Computed values

hexagonal TiWInC [P$\bar{6}$m2] was studied in PBEsol+DMFT, where its largest lasting moment of a d shell in the paramagnet equals 0.051 μB, its largest instantaneous moment of a d shell equals 1.568 μB and its mass enhancement of the quasiparticles equals 1.053. tetragonal FeCo$_2$Mg$_4$ [I4/mmm] was studied in PBEsol+DMFT, where its largest lasting moment of a d shell in the paramagnet equals 1.971 μB and its largest instantaneous moment of a d shell equals 2.217 μB. zircon-type lutetium vanadate [I4$_1$/amd] was studied in PBEsol+DMFT, where its largest lasting moment of a d shell in the paramagnet equals 0.033 μB and its largest instantaneous moment of a d shell equals 1.476 μB. Within PBEsol+DMFT, Ti2Re [P-3m1] is found to have a largest lasting moment of a d shell in the paramagnet of 0.122 μB, a largest instantaneous moment of a d shell of 1.623 μB and a mass enhancement of the quasiparticles of 1.126. NiIr7 [Fm-3m] was studied in PBEsol+DMFT, where its largest lasting moment of a d shell in the paramagnet equals 0.331 μB, its largest instantaneous moment of a d shell equals 1.050 μB and its mass enhancement of the quasiparticles equals 1.192. Ti2SSe3 [Pm] (-1.5% uniaxial strain along [100]) was studied in PBEsol+DMFT, where its largest lasting moment of a d shell in the paramagnet equals 0.080 μB, its largest instantaneous moment of a d shell equals 1.465 μB and its mass enhancement of the quasiparticles equals 1.097. hexagonal ordered Mo$_{0.5}$W$_{0.5}$N [P$\bar{6}$m2] was studied in PBEsol+DMFT, where its largest lasting moment of a d shell in the paramagnet equals 0.151 μB, its largest instantaneous moment of a d shell equals 1.732 μB and its mass enhancement of the quasiparticles equals 1.086. rhombohedral NiAu$_2$In$_4$ [R$\bar{3}$m] was studied in PBEsol+DMFT, where its largest lasting moment of a d shell in the paramagnet equals 0.056 μB, its largest instantaneous moment of a d shell equals 0.964 μB and its mass enhancement of the quasiparticles equals 1.091.